We ran r2SCAN+rVV10 on Ba<sub>2</sub>AgP in R-3m (remark: without LO-TO splitting) and found that its highest phonon wavenumber at q = 0 (without LO–TO splitting) is 199 1/cm.
When AgMgScF<sub>6</sub> in P-31c is calculated with r2SCAN (remark: without LO-TO splitting), the highest phonon wavenumber at q = 0 (without LO–TO splitting) is 577 1/cm.
When Cs<sub>2</sub>MnSnTe<sub>4</sub> in Fddd is calculated with r2SCAN+rVV10 (remark: without LO-TO splitting), the highest phonon wavenumber at q = 0 (without LO–TO splitting) is 209 1/cm.
We ran r2SCAN on CdGa<sub>4</sub>As<sub>4</sub>S in R3m (remark: without LO-TO splitting) and found that its highest phonon wavenumber at q = 0 (without LO–TO splitting) is 351 1/cm.
We ran r2SCAN on hexagonal Pd<sub>2</sub>Ge in P-62m (remark: without LO-TO splitting) and found that its highest phonon wavenumber at q = 0 (without LO–TO splitting) is 237 1/cm.
We ran r2SCAN+rVV10 on Ba<sub>4</sub>TiP<sub>4</sub> in P-43n (remark: without LO-TO splitting) and found that its highest phonon wavenumber at q = 0 (without LO–TO splitting) is 388 1/cm.
When Mg3TeSe2 in Cc is calculated with r2SCAN+rVV10 (remark: without LO-TO splitting), the highest phonon wavenumber at q = 0 (without LO–TO splitting) is 299 1/cm.
We ran r2SCAN on Nd2MgCu2 in P4/mbm (remark: without LO-TO splitting) and found that its highest phonon wavenumber at q = 0 (without LO–TO splitting) is 195 1/cm.
We ran r2SCAN+U on Ag<sub>2</sub>NiF<sub>5</sub> in Pbam (remark: has imaginary modes; without LO-TO splitting) and found that its highest phonon wavenumber at q = 0 (without LO–TO splitting) is 425 1/cm.
We ran r2SCAN on La<sub>3</sub>WN<sub>5</sub> in I4/mcm (remark: has imaginary modes; without LO-TO splitting) and found that its highest phonon wavenumber at q = 0 (without LO–TO splitting) is 946 1/cm.
When 4H-germanium in P6<sub>3</sub>/mmc is calculated with r2SCAN (remark: without LO-TO splitting), the highest phonon wavenumber at q = 0 (without LO–TO splitting) is 296 1/cm. In the lab, Ge (diamond, Fd-3m) shows a highest zone-centre phonon of 300.7 cm⁻¹ (single crystal, 298 K, Raman scattering).
We ran r2SCAN on BaBiBS<sub>4</sub> in C2/m (remark: has imaginary modes; without LO-TO splitting) and found that its highest phonon wavenumber at q = 0 (without LO–TO splitting) is 907 1/cm.